Formula & Symmetry & Functional & Result \\
\hline
AgNb$_{2}$PS$_{10}$ & C2/c & r2SCAN+rVV10 & average Bader volume per Ag atom 20.1 Å³; average Bader volume per Nb atom 12.1 Å³; average Bader volume per P atom 9.9 Å³; average Bader volume per S atom 24.7 Å³ \\
Sc2GaGe2 & Immm & r2SCAN & average Bader volume per Sc atom 12.0 Å³; average Bader volume per Ga atom 20.1 Å³; average Bader volume per Ge atom 24.4 Å³ \\
C14 ZrAl2 & P63/mmc & r2SCAN & average Bader volume per Zr atom 17.4 Å³; average Bader volume per Al atom 17.7 Å³ \\
TiCo2Ni6 & C2/m & r2SCAN & average Bader volume per Ti atom 8.8 Å³; average Bader volume per Co atom 11.3 Å³; average Bader volume per Ni atom 11.4 Å³ \\
KTl3Ce2Se6 & C2/m & r2SCAN+rVV10 & average Bader volume per K atom 20.6 Å³; average Bader volume per Tl atom 31.7 Å³; average Bader volume per Ce atom 20.1 Å³; average Bader volume per Se atom 35.2 Å³ \\
ZrAgZn$_{11}$ & C2/m & r2SCAN & average Bader volume per Zr atom 16.8 Å³; average Bader volume per Ag atom 17.6 Å³; average Bader volume per Zn atom 14.5 Å³ \\
MgIrTaO$_{6}$ & P4$_{2}$nm & r2SCAN & average Bader volume per Mg atom 4.6 Å³; average Bader volume per Ir atom 11.3 Å³; average Bader volume per Ta atom 9.1 Å³; average Bader volume per O atom 12.5 Å³ \\
LaIn(AsO4)2 & I-4 & r2SCAN & average Bader volume per La atom 16.8 Å³; average Bader volume per In atom 11.9 Å³; average Bader volume per As atom 7.1 Å³; average Bader volume per O atom 12.8 Å³ \\
Na$_{3}$H$_{5}$Se$_{4}$O$_{16}$ & P-1 & r2SCAN & average Bader volume per Na atom 8.5 Å³; average Bader volume per H atom 1.4 Å³; average Bader volume per Se atom 8.3 Å³; average Bader volume per O atom 17.6 Å³ \\
Nb$_{3}$Mo$_{2}$Ru & P4/mmm & r2SCAN & average Bader volume per Nb atom 14.4 Å³; average Bader volume per Mo atom 17.9 Å³; average Bader volume per Ru atom 19.3 Å³ \\
In$_{2}$GaBi & P4/mmm & r2SCAN+rVV10 & average Bader volume per In atom 25.1 Å³; average Bader volume per Ga atom 22.2 Å³; average Bader volume per Bi atom 30.6 Å³ \\
NbMnCo$_{2}$ & Fm-3m & r2SCAN & average Bader volume per Nb atom 13.5 Å³; average Bader volume per Mn atom 11.7 Å³; average Bader volume per Co atom 13.9 Å³ \\
Sc$_{2}$HfPd$_{5}$ & Pbam & r2SCAN & average Bader volume per Sc atom 10.4 Å³; average Bader volume per Hf atom 13.1 Å³; average Bader volume per Pd atom 20.4 Å³ \\
CaCu$_{2}$GaS$_{4}$ & I-42m & r2SCAN & average Bader volume per Ca atom 13.6 Å³; average Bader volume per Cu atom 14.0 Å³; average Bader volume per Ga atom 11.3 Å³; average Bader volume per S atom 24.4 Å³ \\
Ba$_{4}$PSe$_{2}$Cl & P2/m & r2SCAN+rVV10 & average Bader volume per Ba atom 29.0 Å³; average Bader volume per P atom 44.4 Å³; average Bader volume per Se atom 43.3 Å³; average Bader volume per Cl atom 35.1 Å³ \\
HgSbP & P3m1 & r2SCAN+rVV10 & average Bader volume per Hg atom 26.1 Å³; average Bader volume per Sb atom 24.0 Å³; average Bader volume per P atom 21.7 Å³ \\
EuMgGa$_{3}$ & I-4m2 & r2SCAN & average Bader volume per Eu atom 21.3 Å³; average Bader volume per Mg atom 6.9 Å³; average Bader volume per Ga atom 25.6 Å³ \\
Y$_{3}$Ag$_{2}$Al$_{3}$ & Cmcm & r2SCAN & average Bader volume per Y atom 17.5 Å³; average Bader volume per Ag atom 29.9 Å³; average Bader volume per Al atom 22.3 Å³ \\
Hf$_{4}$ZrZn & P4/mmm & r2SCAN & average Bader volume per Hf atom 21.1 Å³; average Bader volume per Zr atom 22.3 Å³; average Bader volume per Zn atom 20.0 Å³ \\
Zr$_{2}$Rh$_{3}$Al$_{9}$ & C2/c & r2SCAN & average Bader volume per Zr atom 15.9 Å³; average Bader volume per Rh atom 33.7 Å³; average Bader volume per Al atom 9.6 Å³ \\
Ti6MnTe2 & P-62m & r2SCAN & average Bader volume per Ti atom 13.0 Å³; average Bader volume per Mn atom 22.6 Å³; average Bader volume per Te atom 29.1 Å³ \\
NbFeSn2 & I4mm & r2SCAN & average Bader volume per Nb atom 16.0 Å³; average Bader volume per Fe atom 14.1 Å³; average Bader volume per Sn atom 24.4 Å³ \\
ScZn$_{3}$ & Cmcm & r2SCAN & average Bader volume per Sc atom 11.6 Å³; average Bader volume per Zn atom 17.7 Å³ \\
Mg$_{4}$IrPdSi$_{2}$ & P-6m2 & r2SCAN & average Bader volume per Mg atom 6.3 Å³; average Bader volume per Ir atom 37.5 Å³; average Bader volume per Pd atom 31.3 Å³; average Bader volume per Si atom 20.4 Å³ \\
LaCu$_{2}$GeSi & I4mm & r2SCAN & average Bader volume per La atom 21.0 Å³; average Bader volume per Cu atom 14.5 Å³; average Bader volume per Ge atom 19.9 Å³; average Bader volume per Si atom 17.9 Å³ \\
CaMn(SO4)2 & C2/m & r2SCAN+U & average Bader volume per Ca atom 12.4 Å³; average Bader volume per Mn atom 10.1 Å³; average Bader volume per S atom 3.5 Å³; average Bader volume per O atom 15.5 Å³ \\
MnPaNpO6 & P21/c & r2SCAN+U & average Bader volume per Mn atom 12.2 Å³; average Bader volume per Pa atom 15.7 Å³; average Bader volume per Np atom 15.0 Å³; average Bader volume per O atom 14.0 Å³ \\
MnPd$_{2}$Au & P4/mmm & r2SCAN & average Bader volume per Mn atom 10.9 Å³; average Bader volume per Pd atom 16.3 Å³; average Bader volume per Au atom 18.5 Å³ \\
Ba$_{3}$LaTi$_{4}$O$_{12}$ & P4/mmm & r2SCAN+U & average Bader volume per Ba atom 20.3 Å³; average Bader volume per La atom 18.0 Å³; average Bader volume per Ti atom 7.0 Å³; average Bader volume per O atom 12.2 Å³ \\
CaAg$_{2}$TeS$_{4}$ & Imma & r2SCAN & average Bader volume per Ag atom 19.0 Å³; average Bader volume per Ca atom 12.8 Å³; average Bader volume per Te atom 20.5 Å³; average Bader volume per S atom 24.8 Å³ \\
Hf2NbBi & P4/mmm & r2SCAN & average Bader volume per Hf atom 18.0 Å³; average Bader volume per Nb atom 21.6 Å³; average Bader volume per Bi atom 28.3 Å³ \\
Sr3LaMnCrO8 & Amm2 & r2SCAN+U & average Bader volume per Sr atom 15.8 Å³; average Bader volume per La atom 18.1 Å³; average Bader volume per Mn atom 6.5 Å³; average Bader volume per Cr atom 7.4 Å³; average Bader volume per O atom 12.9 Å³ \\